First-principles data

When tetragonal MgFeCrO4 (P4_122) (temperature: 300, mass of: Mg, mass: 52.0) is calculated with Boltzmann equation in r²SCAN+U, with Mg's mass set to 52, the mean width of the phonons, as a share of their frequency, at 300 K by the Boltzmann equation in r2SCAN+U, with one element's mass changed is 0.74 %, the share of the lattice thermal conductivity that is tunnelling between modes at 300 K by the Boltzmann equation in r2SCAN+U, with one element's mass changed is 1.60 %, the share of the heat-carrying phonons' scattering that is by four-phonon collisions at 300 K by the Boltzmann equation in r2SCAN+U, with one element's mass changed is 2.3 % and the free path beyond which half of the heat is carried at 300 K by the Boltzmann equation in r2SCAN+U, with one element's mass changed is 201.6 nm.
We ran Boltzmann equation in r²SCAN+U, with Bi's mass set to 138.9 on rhombohedral Bi2MgMnO6 (R3) (temperature: 300, grain: 50, mass of: Bi, mass: 138.9) and found that its mean width of the phonons, as a share of their frequency, at 300 K by the Boltzmann equation in r2SCAN+U, with one element's mass changed is 3.87 %, its share of the lattice thermal conductivity that is tunnelling between modes at 300 K by the Boltzmann equation in r2SCAN+U, with one element's mass changed is 12.34 %, its share of the heat-carrying phonons' scattering that is by four-phonon collisions at 300 K by the Boltzmann equation in r2SCAN+U, with one element's mass changed is 9.8 % and its free path beyond which half of the heat is carried at 300 K by the Boltzmann equation in r2SCAN+U, with one element's mass changed is 61.9 nm.
When orthorhombic nickel tellurite (Pnma) (temperature: 300, grain: 20, mass of: Te, mass: 72.6) is calculated with Boltzmann equation in r²SCAN+U, with Te's mass set to 72.6, the mean width of the phonons, as a share of their frequency, at 300 K by the Boltzmann equation in r2SCAN+U, with one element's mass changed is 2.41 %, the share of the lattice thermal conductivity that is tunnelling between modes at 300 K by the Boltzmann equation in r2SCAN+U, with one element's mass changed is 9.82 %, the share of the heat-carrying phonons' scattering that is by four-phonon collisions at 300 K by the Boltzmann equation in r2SCAN+U, with one element's mass changed is 5.0 % and the free path beyond which half of the heat is carried at 300 K by the Boltzmann equation in r2SCAN+U, with one element's mass changed is 21.6 nm.
We ran Boltzmann equation in r²SCAN+U, with Fe's mass set to 127 on Ag2CuFeO4 (P2/m) (temperature: 300, mass of: Fe, mass: 127.0) and found that its mean width of the phonons, as a share of their frequency, at 300 K by the Boltzmann equation in r2SCAN+U, with one element's mass changed is 1.23 %, its share of the lattice thermal conductivity that is tunnelling between modes at 300 K by the Boltzmann equation in r2SCAN+U, with one element's mass changed is 1.09 %, its share of the heat-carrying phonons' scattering that is by four-phonon collisions at 300 K by the Boltzmann equation in r2SCAN+U, with one element's mass changed is 17.9 % and its free path beyond which half of the heat is carried at 300 K by the Boltzmann equation in r2SCAN+U, with one element's mass changed is 73.2 nm.
When cubic ZnMnFe4O8 (F-43m) (temperature: 300, grain: 50, mass of: Zn, mass: 209.0) is calculated with Boltzmann equation in r²SCAN+U, with Zn's mass set to 209, the mean width of the phonons, as a share of their frequency, at 300 K by the Boltzmann equation in r2SCAN+U, with one element's mass changed is 1.93 %, the share of the lattice thermal conductivity that is tunnelling between modes at 300 K by the Boltzmann equation in r2SCAN+U, with one element's mass changed is 4.25 %, the share of the heat-carrying phonons' scattering that is by four-phonon collisions at 300 K by the Boltzmann equation in r2SCAN+U, with one element's mass changed is 4.4 % and the free path beyond which half of the heat is carried at 300 K by the Boltzmann equation in r2SCAN+U, with one element's mass changed is 172.9 nm.
When Mg5VO6 (C2/m) (temperature: 300, mass of: V, mass: 24.3) is calculated with Boltzmann equation in r²SCAN+U, with V's mass set to 24.3, the mean width of the phonons, as a share of their frequency, at 300 K by the Boltzmann equation in r2SCAN+U, with one element's mass changed is 0.62 %, the share of the heat-carrying phonons' scattering that is by four-phonon collisions at 300 K by the Boltzmann equation in r2SCAN+U, with one element's mass changed is 8.7 % and the free path beyond which half of the heat is carried at 300 K by the Boltzmann equation in r2SCAN+U, with one element's mass changed is 48.8 nm.
We ran Boltzmann equation in r²SCAN+U, with Sb's mass set to 180.9 on tetragonal FeTiSbO6 (P4_2nm) (temperature: 300, mass of: Sb, mass: 180.9) and found that its mean width of the phonons, as a share of their frequency, at 300 K by the Boltzmann equation in r2SCAN+U, with one element's mass changed is 1.68 %, its share of the lattice thermal conductivity that is tunnelling between modes at 300 K by the Boltzmann equation in r2SCAN+U, with one element's mass changed is 4.13 %, its share of the heat-carrying phonons' scattering that is by four-phonon collisions at 300 K by the Boltzmann equation in r2SCAN+U, with one element's mass changed is 3.3 % and its free path beyond which half of the heat is carried at 300 K by the Boltzmann equation in r2SCAN+U, with one element's mass changed is 68.9 nm.
We ran Boltzmann equation in r²SCAN+U, with Mn's mass set to 24.3 on Mg6MnO8 (Fm-3m) (temperature: 300, grain: 20, mass of: Mn, mass: 24.3) and found that its mean width of the phonons, as a share of their frequency, at 300 K by the Boltzmann equation in r2SCAN+U, with one element's mass changed is 0.81 %, its share of the lattice thermal conductivity that is tunnelling between modes at 300 K by the Boltzmann equation in r2SCAN+U, with one element's mass changed is 3.90 %, its share of the heat-carrying phonons' scattering that is by four-phonon collisions at 300 K by the Boltzmann equation in r2SCAN+U, with one element's mass changed is 4.2 % and its free path beyond which half of the heat is carried at 300 K by the Boltzmann equation in r2SCAN+U, with one element's mass changed is 37.6 nm.
When orthorhombic nickel selenate (Cmcm) (temperature: 300, mass of: Se, mass: 32.1) is calculated with Boltzmann equation in r²SCAN+U, with Se's mass set to 32.1, the mean width of the phonons, as a share of their frequency, at 300 K by the Boltzmann equation in r2SCAN+U, with one element's mass changed is 1.48 %, the share of the lattice thermal conductivity that is tunnelling between modes at 300 K by the Boltzmann equation in r2SCAN+U, with one element's mass changed is 2.07 %, the share of the heat-carrying phonons' scattering that is by four-phonon collisions at 300 K by the Boltzmann equation in r2SCAN+U, with one element's mass changed is 4.6 % and the free path beyond which half of the heat is carried at 300 K by the Boltzmann equation in r2SCAN+U, with one element's mass changed is 35.3 nm.
When FeSbO4 (I41md) (temperature: 300, mass of: Sb, mass: 192.2) is calculated with Boltzmann equation in r²SCAN+U, with Sb's mass set to 192.2, the mean width of the phonons, as a share of their frequency, at 300 K by the Boltzmann equation in r2SCAN+U, with one element's mass changed is 1.13 %, the share of the lattice thermal conductivity that is tunnelling between modes at 300 K by the Boltzmann equation in r2SCAN+U, with one element's mass changed is 2.14 %, the share of the heat-carrying phonons' scattering that is by four-phonon collisions at 300 K by the Boltzmann equation in r2SCAN+U, with one element's mass changed is 2.5 % and the free path beyond which half of the heat is carried at 300 K by the Boltzmann equation in r2SCAN+U, with one element's mass changed is 92.8 nm.
We ran Boltzmann equation in r²SCAN+U, with V's mass set to 24.3 on VO (Pmmn) (temperature: 300, grain: 20, mass of: V, mass: 24.3) and found that its mean width of the phonons, as a share of their frequency, at 300 K by the Boltzmann equation in r2SCAN+U, with one element's mass changed is 0.33 %, its share of the lattice thermal conductivity that is tunnelling between modes at 300 K by the Boltzmann equation in r2SCAN+U, with one element's mass changed is 0.15 %, its share of the heat-carrying phonons' scattering that is by four-phonon collisions at 300 K by the Boltzmann equation in r2SCAN+U, with one element's mass changed is 10.6 % and its free path beyond which half of the heat is carried at 300 K by the Boltzmann equation in r2SCAN+U, with one element's mass changed is 51.9 nm.
We ran Boltzmann equation in r²SCAN+U, with Fe's mass set to 180 on monoclinic MgFeGe2O6 (C2/c) (temperature: 300, mass of: Fe, mass: 180.0) and found that its mean width of the phonons, as a share of their frequency, at 300 K by the Boltzmann equation in r2SCAN+U, with one element's mass changed is 1.37 %, its share of the lattice thermal conductivity that is tunnelling between modes at 300 K by the Boltzmann equation in r2SCAN+U, with one element's mass changed is 4.49 %, its share of the heat-carrying phonons' scattering that is by four-phonon collisions at 300 K by the Boltzmann equation in r2SCAN+U, with one element's mass changed is 5.9 % and its free path beyond which half of the heat is carried at 300 K by the Boltzmann equation in r2SCAN+U, with one element's mass changed is 87.7 nm.